First-principles data

compound; space group; system; functional; remark; result
HIO3; P212121; -; r2SCAN+D4; -; computed VBM–CBM gap 3.66 eV
Sc₃Pd₅; Cmmm; -; DFT (r2SCAN); -; total magnetic moment per atom 0.00 μ_B/atom
BaCu₂Sn₂ (100) surface; C2/m; -; r2SCAN+rVV10; -; E_vac − E_F 1.70 eV
Cd₂ZnS₃; Imm2; -; full matrix elements in PBEsol, on HSE06's bands; -; full-matrix-element electron mobility 430 cm² V⁻¹ s⁻¹
LaAlGe₂; P-3m1; -; linear response in r2SCAN; -; total EPC strength 0.87
La2SiO5; P21/c; -; PBE0; without LO-TO splitting; ω_max(Γ) 1010 1/cm
CoV₂S₄; C2/m; -; DFT (r2SCAN); -; formation enthalpy -1.02 eV per atom
CdGa₄P₄S (11-26) surface; R3m; -; DFT (r2SCAN); -; surface energy σ 0.91 J m⁻²
ordered Mg₀.₇₅Hg₀.₂₅Te; I-42m; temperature: 600, bands: hse06, carriers: holes, doping: 19; strained cells' stresses (r2SCAN+rVV10); -; longitudinal (P-wave) modulus fed into AMSET 57 GPa
YCo₂Ga₃; Cmcm; -; DFT (r2SCAN); -; "maximum on-site magnetic moment 0.88 μ_B; magnetisation μ_0M 0.00 T; absolute DOS spin polarization at E_F 0.00 %; min(E_non-FM) − E_FM -15 meV per magnetic atom"
LiSbO3; R3c; (11-23) surface; DFT (r2SCAN); may be polar; surface energy σ 1.69 J m⁻²
Hf₆O; R-3; -; DFT (r2SCAN); -; formation enthalpy -0.87 eV per atom
Dy₅P₄S; I4/m; -; DFT (r2SCAN); -; "modulus of rigidity 68 GPa; Young's modulus E 165 GPa"
ScGaO₃; R-3; -; DFT (r2SCAN); -; "modulus of rigidity 87 GPa; Young's modulus E 230 GPa"
Nd4AsTe3; C2/m; -; r2SCAN+rVV10; -; "width of the photon-energy interval showing hyperbolic behaviour 0.13 eV; C* value in CIELAB colour space 9; perceptual lightness L* 51; color coordinate a* 2; b* value -9; minimum plasma energy over polarizations 3.01 eV"
Li₄TiO₄; Cmcm; -; hybrid DFT (HSE06); -; computed VBM–CBM gap 6.47 eV